Calculated properties

According to r²SCAN, La2RhIn6Sn2 (P4/mmm) has an interband ε2 (3 eV) of 11 and an interband ε2 (5 eV) of 6.8.
According to r²SCAN, RaPdF4 (Cmc21) has an energy above hull of 0.0 meV/atom, a cohesive energy of 4.28 eV/atom, a density of 6.67 g/cm³ and a formation energy with spin-orbit coupling of -2.768 eV/atom.
According to r²SCAN, ordered Hf0.5Zr0.5Co (Fm-3m) has a permittivity at 633 nm (ε1) of 9.0 and a permittivity at 633 nm (ε2) of 15.
According to r²SCAN, SrMg3Pd2 (P6/mmm) has a unscreened plasma energy of free electrons of 5.54 eV, a least unscreened plasma energy over polarisations of 4.65 eV, a lowest plasmon of 7.73 eV, a plasmonic quality −ε1/ε2 at 633 nm of 1.9, a sunlight absorbed by an opaque piece of 27 % and a daylight through a 10 nm film of 53 %.
At the r²SCAN level, Ir7Pt (Fm-3m) shows a permittivity at 633 nm (ε1) of -24 and a permittivity at 633 nm (ε2) of 34.
According to r²SCAN, Li5AsS4Br2 (Amm2) has a mean Bader charge (Li) of 0.90 e, a mean Bader charge (As) of 1.22 e, a mean Bader charge (S) of -0.98 e and a mean Bader charge (Br) of -0.90 e.
At the r²SCAN level, YSc (Pmma) shows a site moments (Y) of 0.34 μB and a site moments (Sc) of 0.51 μB.
At the r2SCAN+rVV10 level, Y2AuTe (Cmcm) shows a colour CIELAB (L*) of 66, a colour CIELAB (a*) of 6, a colour CIELAB (b*) of 11 and a colour CIELAB (C*) of 13.
At the r²SCAN level, CrTi3Te6 (R-3) shows a shear modulus of 28.6 GPa, a Young's modulus of 70.4 GPa, a Poisson ratio of 0.23, a density of 6.09 g/cm³, a hydrostatic bulk modulus of 43.5 GPa and a universal anisotropy index of 0.21.
At the r2SCAN+rVV10 level, C10H12Cu2N10O2 (P21/c) shows a mean Bader basin volume (Cu) of 10.8 Å³, a mean Bader basin volume (C) of 7.0 Å³, a mean Bader basin volume (O) of 15.8 Å³, a mean Bader basin volume (N) of 16.0 Å³ and a mean Bader basin volume (H) of 5.2 Å³.
At the r²SCAN level, PbGa2Sb2O7 (R32) shows a nearest neighbours (Ga–O) of 1.80 Å, a nearest neighbours (Sb–O) of 1.97 Å and a nearest neighbours (Pb–O) of 2.61 Å.
At the HSE06 level, BaYGa3O7 (Cmm2) shows a theoretical least direct gap of 5.04 eV and a theoretical band gap with spin-orbit coupling of 5.03 eV.
At the r²SCAN level, the 237Np Mössbauer parameters of FrNpF6 (P-1) shows an isomer shift against NpAl2 (Np) of -39 mm/s.
At the r²SCAN level, In2Sn (I4/mmm) shows a theoretical band gap of 0.00 eV.
At the r2SCAN+rVV10 level, RbTlZnBr4 (P21/m) shows a nearest neighbours (Zn–Br) of 2.38 Å, a nearest neighbours (Tl–Br) of 3.32 Å and a nearest neighbours (Rb–Br) of 3.34 Å.
According to r²SCAN, Hf2NiPdSn2 (Pm) has an energy above hull of 12 meV/atom, a cohesive energy of 5.38 eV/atom, a density of 10.56 g/cm³ and a formation energy with spin-orbit coupling of -0.714 eV/atom.